Simulation summary

[r²SCAN] amorphous phase of In-Ga-Zn-O with 2:1:2 cation stoichiometry, Zn atom (bonded to 5 O at 1.95 to 2.36 Å), sample 3, generated by quenching, no defect introduced (remark: such values missed their lab check; a learned potential made the glass; the sign means little, as η is near 1): quadrupole coupling C_Q of ⁶⁷Zn = 20.6 MHz, field-gradient asymmetry η = 0.99
[HSE06] Cr-substituted polar orthorhombic Hf0.5Zr0.5O2 with Cr on 12.5% of cation sites and 3.12% of the O sites vacant to compensate it, fully relaxed (zero stress), one Hf14Zr14Cr4O62 SQS realization, single ferroelectric domain, Voigt axes 1 ∥ long lattice vector and 3 ∥ P counted from fluorite (remark: not checked against measurements): elastic constant C11 = 270 GPa, elastic constant C22 = 372 GPa, elastic constant C33 = 344 GPa, elastic constant C23 = 114 GPa, elastic constant C13 = 64 GPa, elastic constant C12 = 110 GPa
[PBE0-D3(BJ)//ωB97X-D3(BJ)] gas-phase dissociative ionization e⁻ + La(vinyl)Cl2 → La(vinyl)Cl⁺ + Cl + 2 e⁻ (remark: not checked against measurements): thermochemical threshold energy at 0 K = 10.66 eV
[HSE06 on r2SCAN geometries] InGaZnO4 (amorphous), Ga atom (bonded to 5 O at 1.83 to 2.11 Å), sample 6, generated by quenching, no defect introduced (remark: such values missed their lab check; a learned potential made the glass): quadrupole coupling C_Q of ⁷¹Ga = -26.6 MHz
[rev-vdW-DF2//r2SCAN+rVV10] TiN (100), bare, reaction [C4H7O]* + HfCl4 → Cl* + [C4H7O]HfCl3* at a full inhibitor layer of butanal (bound by butanal → C4H7O* + ½ H2; 5.6 per nm²), surface cell area 1.78 nm² (remark: not checked against measurements; in the adsorbed product the ligand only bridges to the surface): reaction energy (from the separated reactants to the adsorbed products) = 0.34 eV
[harmonic transition-state theory on r2SCAN+rVV10//rev-vdW-DF2] splitting of CCHC(O)CHC* into co-products CCHCO* and CHC* on the (0001) face of ruthenium (remark: the same calculation in rev-vdW-DF2 missed its lab check on barriers): log10 of the forward rate constant in s⁻¹ (200 °C) = 1.6, log10 of the forward rate constant in s⁻¹ (300 °C) = 3.7, log10 of the forward rate constant in s⁻¹ (400 °C) = 5.2, log10 of the backward rate constant in s⁻¹ (300 °C, per site at unit coverages) = 3.3
[HSE06] zincblende indium monophosphide (F-43m), Hf_In, Δμ_i = 0 for all elements, relative to the elemental phases (remark: a hybrid suits this metal reservoir poorly; not checked against measurements): formation energy with Fermi level in mid gap = -0.62 eV, most stable charge with Fermi level in mid gap = 1 e, formation energy with Fermi level at valence band top (charge +1) = -1.33 eV
[PBE0-D3(BJ)//ωB97X-D3(BJ)] gas-phase DEA reaction SnH2F2 + e⁻ → SnH2F + F⁻ (remark: not checked against measurements): thermochemical threshold energy at 0 K = 1.67 eV